Compound	System	Method	Remark	(PF/τ)_max (300 K) [×10¹⁰ W/(m K² s)]	(PF/τ)_max (600 K) [×10¹⁰ W/(m K² s)]	(PF/τ)_max (900 K) [×10¹⁰ W/(m K² s)]
simmonsite Na2LiAlF6	p-type carriers	r²SCAN+SOC	The holes are so heavy that they may hop rather than move in bands, which the calculation assumes	12	11	11